DFT results

D8m W$_5$Si$_3$
functional: r2SCAN meta-GGA
elongation of the equilibrium crystal habit: 1
equilibrium morphology flatness: 1.07
proportion of the equilibrium particle surface occupied by the dominant facet type: 33.2 %
area-weighted mean surface energy from the Wulff construction: 2.40 J m-2
formation energy ΔE$_f$ for a 5 nm crystallite: 0.109 eV atom⁻¹
particle sphericity from the Wulff construction: 0.96

MnNi$_4$ (#87)
functional: r2SCAN meta-GGA
elongation of the equilibrium crystal habit: 1.01
equilibrium morphology flatness: 1
area-weighted mean surface energy from the Wulff construction: 2.15 J m-2
formation energy ΔE$_f$ for a 5 nm crystallite: 0.081 eV atom⁻¹
particle sphericity from the Wulff construction: 0.94

Sc$_5$GeTe$_5$ (#12)
functional: r²SCAN+rVV10
elongation of the equilibrium crystal habit: 1.12
equilibrium morphology flatness: 1.092
proportion of the equilibrium particle surface occupied by the dominant facet type: 36 %
area-weighted mean surface energy from the Wulff construction: 0.62 J m-2
formation energy ΔE$_f$ for a 5 nm crystallite: -1.206 eV atom⁻¹
particle sphericity from the Wulff construction: 0.83

Hf$_6$Co$_{16}$Si$_7$ (#225)
functional: r2SCAN meta-GGA
elongation of the equilibrium crystal habit: 1
equilibrium morphology flatness: 1
area-weighted mean surface energy from the Wulff construction: 2.488 J m-2
formation energy ΔE$_f$ for a 5 nm crystallite: -0.363 eV atom⁻¹

mullite-type Bi$_2$Fe$_4$O$_9$
functional: r²SCAN+U
elongation of the equilibrium crystal habit: 1.29
equilibrium morphology flatness: 1.09
proportion of the equilibrium particle surface occupied by the dominant facet type: 30 %
area-weighted mean surface energy from the Wulff construction: 0.95 J m-2
formation energy ΔE$_f$ for a 5 nm crystallite: -1.488 eV atom⁻¹
particle sphericity from the Wulff construction: 0.93

Nb5Se4 (I4/m)
functional: r²SCAN+rVV10
elongation of the equilibrium crystal habit: 1.62
equilibrium morphology flatness: 1
proportion of the equilibrium particle surface occupied by the dominant facet type: 41 %
area-weighted mean surface energy from the Wulff construction: 1.02 J m-2
formation energy ΔE$_f$ for a 5 nm crystallite: -0.659 eV atom⁻¹
particle sphericity from the Wulff construction: 0.90

Cu$_2$SnTe$_3$ (#44)
functional: r²SCAN+rVV10
elongation of the equilibrium crystal habit: 1.02
equilibrium morphology flatness: 1.01
proportion of the equilibrium particle surface occupied by the dominant facet type: 33 %
area-weighted mean surface energy from the Wulff construction: 0.451 J m-2
formation energy ΔE$_f$ for a 5 nm crystallite: -0.049 eV atom⁻¹
particle sphericity from the Wulff construction: 0.94

Sr3Pd4Sb4 (Immm)
functional: r²SCAN+rVV10
elongation of the equilibrium crystal habit: 1.14
equilibrium morphology flatness: 1.02
proportion of the equilibrium particle surface occupied by the dominant facet type: 24 %
area-weighted mean surface energy from the Wulff construction: 0.904 J m-2
formation energy ΔE$_f$ for a 5 nm crystallite: -0.744 eV atom⁻¹
particle sphericity from the Wulff construction: 0.95

alpha-Ta$_3$Ge
functional: r2SCAN meta-GGA
elongation of the equilibrium crystal habit: 1.06
equilibrium morphology flatness: 1
proportion of the equilibrium particle surface occupied by the dominant facet type: 28 %
area-weighted mean surface energy from the Wulff construction: 2.456 J m-2
formation energy ΔE$_f$ for a 5 nm crystallite: 0.019 eV atom⁻¹
particle sphericity from the Wulff construction: 0.97

bilayer Ruddlesden–Popper La$_3$Ni$_2$O$_7$ (#63)
functional: r2SCAN meta-GGA
elongation of the equilibrium crystal habit: 1.04
equilibrium morphology flatness: 1.19
proportion of the equilibrium particle surface occupied by the dominant facet type: 32 %
area-weighted mean surface energy from the Wulff construction: 1.19 J m-2
formation energy ΔE$_f$ for a 5 nm crystallite: -2.658 eV atom⁻¹
particle sphericity from the Wulff construction: 0.95

Co$_6$Ni$_5$ (#2)
functional: r2SCAN meta-GGA
elongation of the equilibrium crystal habit: 1.008
equilibrium morphology flatness: 1.02
area-weighted mean surface energy from the Wulff construction: 2.32 J m-2
formation energy ΔE$_f$ for a 5 nm crystallite: 0.209 eV atom⁻¹
particle sphericity from the Wulff construction: 0.92

ErPtP (#187)
functional: r2SCAN meta-GGA
elongation of the equilibrium crystal habit: 1
equilibrium morphology flatness: 1.15
area-weighted mean surface energy from the Wulff construction: 1.30 J m-2
formation energy ΔE$_f$ for a 5 nm crystallite: -1.318 eV atom⁻¹
particle sphericity from the Wulff construction: 0.92

β-WB (#63)
functional: r2SCAN meta-GGA
elongation of the equilibrium crystal habit: 1.05
equilibrium morphology flatness: 1.06
proportion of the equilibrium particle surface occupied by the dominant facet type: 65.4 %
area-weighted mean surface energy from the Wulff construction: 2.43 J m-2
formation energy ΔE$_f$ for a 5 nm crystallite: -0.155 eV atom⁻¹
particle sphericity from the Wulff construction: 0.90

NbSi (#63)
functional: r²SCAN+rVV10
elongation of the equilibrium crystal habit: 1.19
equilibrium morphology flatness: 1.05
proportion of the equilibrium particle surface occupied by the dominant facet type: 78 %
area-weighted mean surface energy from the Wulff construction: 1.737 J m-2
formation energy ΔE$_f$ for a 5 nm crystallite: -0.398 eV atom⁻¹
particle sphericity from the Wulff construction: 0.87